DFT results

| Formula | Symmetry | Theory | Mean distance from the Al site to its 4 nearest neighbours [Å] |
|---|---|---|---|
| monoclinic Al₃AsPSb | #8 | DFT-r2SCAN | 2.503 |
| Al2SSeTe | Cm | DFT-r2SCAN | 2.443 |